DFT results

## IrCaB (space group Cmce)
r²SCAN results
redness a* less yellowness b*: -1

## Bi2Ba4O (space group I4/mmm)
r2SCAN+rVV10 results
density: 6.33 g/cm³
energy above competing phases: -60 meV/atom
cohesive energy: 4.13 eV/atom

## Tl2CaSr3N2 (space group Amm2)
rev-vdW-DF2 results
density: 6.15 g/cm³
energy above competing phases: 21 meV/atom
states at Fermi level: 0.40 per eV per atom

## In3P2SBr (space group Pmn21)
HSE results
calculated band gap: 1.82 eV

## forsterite (magnesium orthosilicate)
r²SCAN results
net magnetic moment: 0.00 μB per atom

## MgAuGa (space group F-43m)
r²SCAN results
least plasma energy over polarisations: 7.72 eV
share of sunlight that a flat surface absorbs: 20 %
plasmonic quality −ε1/ε2 at 633 nm: 2.80
reflectance at 633 nm: 86 %
transmittance of daylight through a film 10 nm thick: 46 %
contrast of the reflectance between polarisations at 633 nm: 0 points

## Na2AuPS4 (space group C2)
a learned potential, which relaxed it where DFT didn't results
volume, as a learned potential alone relaxes it: 22.24 Å³ per atom
formation energy, as a learned potential alone relaxes it: -0.702 eV per atom
energy above rivals, as a learned potential alone relaxes it: 58 meV per atom

## Mg2LiSi (space group Fm-3m)
r²SCAN results
formation energy: -0.03 eV per atom

## CuBaH3 (space group Pm-3m)
r²SCAN results
density: 5.66 g/cm³
cohesive energy: 2.94 eV/atom
states at Fermi level: 0.058 per eV per atom

## Mg2SrAs2 (space group P-3m1), temperature: 300, grain: 50
r²SCAN results
lattice thermal conductivity in its best direction at 300 K by the Boltzmann equation in r2SCAN: 8.36 W/(m K)
mean lattice thermal conductivity with one isotope of each element at 300 K by the Boltzmann equation in r2SCAN: 8.31 W/(m K)
share of the heat-carrying phonons' scattering that is by four-phonon collisions at 300 K by the Boltzmann equation in r2SCAN: 8 %
free path beyond which half of the heat is carried at 300 K by the Boltzmann equation in r2SCAN: 37.7 nm
share of the lattice thermal conductivity in r2SCAN at 300 K that is left in grains of 50 nm: 53 %

## Ca4LiB3O9 (space group C2)
a learned potential, harmonic, on a structure that the potential relaxed and DFT didn't results
lowest optical phonon at Γ (negative if imaginary) by a learned potential: -13 cm⁻¹
highest phonon at Γ without the LO shift by a learned potential: 1334 cm⁻¹
lowest phonon among the waves that double the cell (negative if imaginary) by a learned potential: -84 cm⁻¹
most imaginary phonon (negative, or 0 if there is none) by a learned potential: -84 cm⁻¹
top of the phonon spectrum by a learned potential: 1437 cm⁻¹

## AgTcZr2 (space group Fm-3m)
GGA-PBE results
net magnetic moment: 0.00 μB per atom